Calculated properties

* zirconium diantimonide [I4/mcm]: r2SCAN electronic density of states at the Fermi level N(EF) 0.12 per eV per atom
* Cr3CoRh4 [I4/mmm]: r2SCAN electronic density of states at the Fermi level N(EF) 0.83 per eV per atom
* TaRuRhZn [F-43m]: r2SCAN electronic density of states at the Fermi level N(EF) 0.083 per eV per atom
* MgHfPt2 [P4/mmm]: r2SCAN electronic density of states at the Fermi level N(EF) 0.45 per eV per atom